Computed values

RPBE//rev-vdW-DF2 gives the ALD surface step MoOCl3* + B* → MoOCl2* + BCl* on Mo(110) with 23.2 nm⁻² of preadsorbed B (1.12 nm² of surface per periodic cell) a reaction barrier referenced to the separately adsorbed reactants of 0.88 eV. HSE06 predicts that interstitial Ga near the interface of amorphous Al2O3 on amorphous InGa3Zn2O8 (1.8 Å into the amorphous InGa3Zn2O8 from interface 1, bonded to 4 O at charge +3, bonded to 3 O + 1 Zn at charge +1, Fermi level at the VBM of amorphous InGa3Zn2O8, against α-Ga) (remark: one site in one model; includes a wider rearrangement of the stack; not converged with the cell's size; an unsure charge correction; its depth differs with its charge; a hybrid's energy for a metal is a doubtful reference; not checked against measurements) has an E_form(q = +3) of -8.25 eV.